First-principles data

Within ωB97M-V//r²SCAN+rVV10, the etch step Cl2(g) → Cl (on 1 Hf and 1 O) + Cl (on 2 Hf), with the surface's Hf-O formed, and Hf-O parted (Cl2 breaking its Cl-Cl bond) on bare monoclinic HfO2(001) (1.06 nm² cell) (remark: not checked against measurements; the surface is metastable, as it has a lower form) is found to have an E_ads before reaction (negative = bound) of -0.50 eV and a ΔE_rxn (separated reactants → product) of -1.87 eV.